At the DFT-r2SCAN level, BiInO<sub>3</sub> [P-1] shows a density of 8.39 g/cm³, a ΔE vs. competing phases of 23 meV/atom and an atomization energy per atom of 4.19 eV per atom.
At the r2SCAN+DMFT at 600 K with a fixed double counting level, Mn<sub>2</sub>Al<sub>5</sub> [P4/mbm] (double counting: fixed, bands: r2scan, kelvin: 600) shows a magnetic-ion share of the DMFT DOS at the gap edge where that share is smaller (0 if gapless or if a wide band sets the gap) of 0.00 %.
At the DFT-r2SCAN level, NaCrTe<sub>2</sub>(0001) [P6<sub>3</sub>mc] shows a surface energy σ of 0.47 J/m².
According to r2SCAN+rVV10, B3 BeS(110) has an ionisation energy of 6.74 eV.
According to r2SCAN+rVV10, PtVSbS<sub>6</sub> [P-1] has a heat of formation of -0.57 eV per atom.
According to r2SCAN+rVV10, Ca<sub>2</sub>RuO<sub>5</sub> [P2<sub>1</sub>/c] has a computed smallest direct band-gap energy E<sub>g</sub>,dir of 0.21 eV.
At the DFT-r2SCAN level, CoTi2WN5 [Cmc21] shows an atomic volume of 10.8 Å3/atom.
At the DFT-r2SCAN level, AgAlO<sub>2</sub> [C2/m] shows a magnetization M of 0.00 μB per atom.
At the DFT-r2SCAN level, Ru<sub>2</sub>B<sub>3</sub> [P6<sub>3</sub>/mmc] shows an elastic shear modulus of 190 GPa and an elastic modulus (E) of 475 GPa.
According to DFT-r2SCAN, Mo9Ge [C2/m] has an atomic volume of 15.5 Å3/atom.
At the vdW-DF-cx level, CS2 [P42/nmc] shows a heat of formation of 0.67 eV per atom.
According to r2SCAN+DMFT at 600 K, Ti2Si2O7 [C2/m] (double counting: following, bands: r2scan, kelvin: 600) has a magnetic-ion share of the DMFT DOS at the gap edge where that share is smaller (0 if gapless or if a wide band sets the gap) of 92 %.
According to r2SCAN+U, Pt<sub>2</sub>CrTiO<sub>6</sub> [P31m] (remark: the magnetic order is undecided) has a largest site-resolved magnetic moment of 2.42 μ_B, a spontaneous magnetization of 0.00 T, a magnitude of the spin polarisation of the Fermi-level density of states of 4 % and an E(lowest non-FM order) − E(FM) of -22 meV per magnetic atom.
According to DFT-r2SCAN, Cr<sub>3</sub>Ni<sub>3</sub>Pd [I4/mmm] has a computed energy band gap of 0.00 eV.
At the r2SCAN+rVV10 level, TiV2S7 [P21/m] shows an atomic volume of 18.4 Å3/atom.
At the HSE06 with spin-orbit coupling level, Bi2Sb2Te3 [R-3m] shows an E<sub>inv</sub> (HSE06, negative for inverted bands) of -1.18 eV.